crystal	space group	theory	hole mass (harmonic mean over directions) [m_e]
tetragonal Hg2SnMgS4	I-42m, tetragonal	PBEsol	0.686
rhombohedral Zn2Hg2CdTe5	R3m, rhombohedral	r2SCAN+D3(BJ)	0.118
Hf3Si5C8	P3m1	AK13	0.552
tetragonal MgLiRbSe2	I-4m2, tetragonal	r2SCAN	1.105